Simulation summary

NaTl2MgBr5 [Cmc21]; r2SCAN+rVV10; occupation n_6s per Tl atom 1.9; band center ε_6s − E_VBM of occupied Tl states -3.57 eV; occupation n_6p per Tl atom 0.8; occupation n_4p per Br atom 5.6; band center ε_4p − E_VBM of occupied Br states -1.89 eV
Th2CP [R-3m]; r²SCAN; occupation n_6d per Th atom 2.5; occupation n_5f per Th atom 0.5; band center ε_5f − EF of occupied Th states -1.89 eV; occupation n_2p per C atom 3.2; band center ε_2p − EF of occupied C states -1.86 eV; occupation n_3p per P atom 3.7
Sr5AgO6 [C2/m]; r²SCAN; occupation n_4d per Ag atom 9.6; band center ε_4d − E_VBM of occupied Ag states -2.98 eV; occupation n_2p per O atom 5.3; band center ε_2p − E_VBM of occupied O states -1.35 eV
W2Fe5AlB2 [P4/mbm]; r²SCAN; occupation n_5d per W atom 4.8; band center ε_5d − EF of occupied W states -3.43 eV; occupation n_3d per Fe atom 6.9; band center ε_3d − EF of occupied Fe states -2.31 eV; occupation n_3p per Al atom 2.4; band center ε_3p − EF of occupied Al states -4.06 eV
ZrCuGe2 [P4/nmm]; r²SCAN; occupation n_4d per Zr atom 3.2; band center ε_4d − EF of occupied Zr states -2.22 eV; occupation n_3d per Cu atom 9.7; band center ε_3d − EF of occupied Cu states -3.33 eV; occupation n_4s per Ge atom 1.4; band center ε_4s − EF of occupied Ge states -8.67 eV
Cs3Na2Cl5 [Immm]; r2SCAN+rVV10; occupation n_5p per Cs atom 6.0; band center ε_5p − E_VBM of occupied Cs states -6.13 eV; occupation n_3p per Cl atom 5.8; band center ε_3p − E_VBM of occupied Cl states -0.72 eV
Rb2TaTe3 [P-1]; r2SCAN+rVV10; occupation n_4p per Rb atom 6.0; band center ε_4p − E_VBM of occupied Rb states -11.49 eV; occupation n_5d per Ta atom 3.9; band center ε_5d − E_VBM of occupied Ta states -2.17 eV; occupation n_5s per Te atom 1.8; band center ε_5s − E_VBM of occupied Te states -10.63 eV
NbCo3Ga2 [P4/mmm]; r²SCAN; occupation n_4p per Ga atom 2.4; band center ε_4p − EF of occupied Ga states -4.44 eV
Gd2O2(CO3) [Ama2]; r²SCAN; occupation n_2p per O atom 4.8; band center ε_2p − E_VBM of occupied O states -2.42 eV
Au3Sb2F18 [P21/c]; r2SCAN+rVV10; occupation n_2p per F atom 5.6; band center ε_2p − E_VBM of occupied F states -3.38 eV
NaPb2IO6 [Fm-3m]; r²SCAN; occupation n_6s per Pb atom 1.9; band center ε_6s − E_VBM of occupied Pb states -5.77 eV; occupation n_6p per Pb atom 0.9; band center ε_6p − E_VBM of occupied Pb states -2.77 eV; occupation n_5p per I atom 1.4; band center ε_5p − E_VBM of occupied I states -5.73 eV
SrIrGa [C2/m]; r²SCAN; occupation n_5d per Ir atom 8.3; band center ε_5d − EF of occupied Ir states -2.74 eV; occupation n_4s per Ga atom 1.4; band center ε_4s − EF of occupied Ga states -6.50 eV; occupation n_4p per Ga atom 2.3; band center ε_4p − EF of occupied Ga states -2.88 eV